{"formula": "amorphous SiO2 with 4.1 OH per nm²", "case": "B atom (bonded to 3 F, and to O of the surface) of intact adsorbed BF3, coverage 0.69 per nm²", "xc": "r²SCAN+rVV10", "remark": "one small patch, and a learned potential made the glass; the surface is metastable, as it has a lower form; at best metastable, as a reacted form is lower", "shortest B-F bond distance [Å]": 1.35, "distance from B to its farthest bonded F neighbor [Å]": 1.41, "boron–oxygen bond distance to the surface [Å]": 1.59, "height z (z = 0 at the top heavy atom of the adsorbate-free surface) [Å]": 1.0}